compound & symmetry & method & atomic volume [Å³ per atom] \\
\hline
rhombohedral CdHgSeTe & No. 160 & GGA-PBEsol & 31.5 \\
orthorhombic Si$_{3}$C$_{2}$Sn & No. 36 & r²SCAN & 14.0 \\
TaNbN2 & Imm2 & PET-OMat-S (machine-learned potential) & 11.0 \\
cubic intermetallic TiV$_{3}$Co$_{8}$Sn$_{4}$ & No. 221 & GGA-PBEsol & 13.2 \\
monoclinic Al$_{3}$PSbAs & No. 8 & r²SCAN & 24.1 \\
rhombohedral gallium aluminum oxide GaAlO$_{3}$ & No. 155 & RPBE & 9.7 \\
HfTaS2Se2 & Pm, #6 & optB88-vdW & 22.2 \\
rhombohedral intermetallic V$_{3}$Bi$_{2}$ & No. 166 & r²SCAN & 19.1 \\
NiPt3GeSi3 & Pm & r²SCAN & 14.7 \\
rhombohedral Al$_{5}$As$_{3}$Sb$_{2}$ & No. 160 & MACE-MPA-0 (machine-learned potential) & 25.7 \\
hexagonal Ti$_{6}$BGa$_{2}$ & No. 189 & r²SCAN & 15.2 \\
orthorhombic strontium palladium gold germanide Sr$_{2}$Pd$_{3}$AuGe$_{4}$ & No. 21 & GGA-PBEsol & 19.8 \\
cubic aluminum indium nitride AlIn$_{3}$N$_{4}$ & No. 221 & MACE-MPA-0 (machine-learned potential) & 12.0 \\
monoclinic HfSi$_{2}$N$_{4}$ & No. 6 & GFN1-xTB (tight binding) & 12.9 \\
orthorhombic barium strontium zirconium oxide BaSrZr$_{2}$O$_{6}$ & No. 44 & DFT-LDA & 13.9 \\
monoclinic Nb$_{2}$W$_{2}$S$_{5}$TeSe$_{2}$ & No. 6 & r2SCAN+D3(BJ) & 20.4 \\